Calculated properties

crystal, space group, system, experimental value, theory, remark, result
TaZrGe2Si2, "C2/m, #12", -, -, HSE06, -, calculated band-gap energy 0.0 eV
Bi2Te2SeS, "P-1, #2", -, -, r2SCAN, -, atomic volume 32 Å^3/atom
NbSr2O4, "I4/mmm, #139", "uniaxial ε_[110] = +2%, ε⊥ = 0", -, MACE-MPA-0 (machine-learned potential), -, lowest optical phonon frequency at Γ (imaginary shown as negative) 36.24 cm⁻¹
Mg2Si2PSb2As, "C2, #5", -, -, PBEsol, -, atomic volume 26 Å^3/atom
LiCaAs, "I4/mmm, #139", -, -, PET-OMAD-S (machine-learned potential), -, bulk modulus 42 GPa
Ga2BP3, "P3m1, #156", -, -, PBEsol, -, harmonic mean of the directional hole effective masses 0.240 m_e; polycrystalline shear modulus in the Voigt-Reuss-Hill approximation 65.54 GPa; E_Hill 161.5 GPa; elastic constant C11 183.3 GPa; elastic constant C12 54.03 GPa
HgCdZn2S3Se, "Pm, #6", -, -, HSE06, -, density 5.473 g/cc; mean distance to the closest neighbouring atom 2.423 angstrom; cell parameter a 6.647 angstrom; b lattice parameter 4.012 angstrom; lattice constant c 7.042 angstrom; conventional unit-cell parameter β 90.28 degrees
AgScO2, "P63/mmc, #194", (0001)-plane biaxial strain: +1%, -, PBEsol, without LO-TO splitting, ω_max(Γ) 668 cm⁻¹
SnS2, I-42d, -, "SnS2 (hexagonal, P-3m1): density 4.5 g/cm³", r2SCAN, -, density 3.515 g/cc; mean distance to the closest neighbouring atom 2.409 angstrom; cell parameter a 5.900 angstrom; lattice constant c 9.925 angstrom; average distance from the Sn site to its 4 nearest neighbors 2.409 angstrom
TiZrAl2, "P4mm, #99", -, -, PBEsol, -, calculated band-gap energy 0.0 eV
rock-salt yttrium monophosphide, "Fm-3m, #225", -, band gap 1.0 eV, HSEsol, -, calculated band-gap energy 0.0 eV
Mg3CdO4, "R-3m, #166", -, -, PBEsol, without LO-TO splitting, ω_max(Γ) 615 cm⁻¹
W2TaNbSi2, "Fmm2, #42", -, -, HSE06, -, calculated band-gap energy 0.0 eV
SrPbP, P4/nmm, at 1.5 GPa, -, HSE06, without LO-TO splitting, ω_max(Γ) 339 cm⁻¹
B19 TiAu, Pmma, "-3% biaxial strain in the (100) plane, other dimensions held", -, r2SCAN, -, total magnetic moment per atom 0.5 μ_B/atom
GaAl2NAs2, Imm2, -, -, PET-OMAD-S (machine-learned potential), -, atomic volume 18 Å^3/atom